{"compound": "beta-Ga₂O₃", "system": "Hf on the Ga site, defect of charge +1 on the octahedral gallium site, ignoring scattering by free electrons and holes, mean over crystal directions", "method": "HSE06 (partly with r2SCAN force constants) + T-matrix and Boltzmann transport", "remark": "the same calculation in r2SCAN missed its lab check on dopants that give free carriers; the defect's scattering is probably a little low", "threshold defect concentration (lowering the lattice thermal conductivity at 300 K by 10%) [cm⁻³]": 4e+19, "threshold defect concentration (lowering the lattice thermal conductivity at 300 K by 50%) [cm⁻³]": 9.1e+20}
{"compound": "a-Al₂O₃ (7.2 OH/nm²)", "system": "reaction [C6H6N]* + MoOF4 → F* + [C6H6N]MoOF3 at a full inhibitor layer of aniline (bound by aniline + OH* → C6H6N* + H2O; 4.5 per nm²), lateral cell area 1.11 nm², under 10 Pa of gas", "method": "transition-state theory on r2SCAN+rVV10", "remark": "not checked against measurements; from a constrained structure, not a true saddle; in the adsorbed product the ligand only bridges to the surface; one patch of a glass that a learned potential made; the slab has a lower form; the top may be a constrained point on the way into the layer; with estimated vibrations", "log10 of the net rate per site in s⁻¹, ignoring competing reactions (250 °C)": -4.1, "log10 of the net rate per site in s⁻¹, ignoring competing reactions (400 °C)": -3.2, "log10 of the net rate per site in s⁻¹, ignoring competing reactions (550 °C)": -2.5}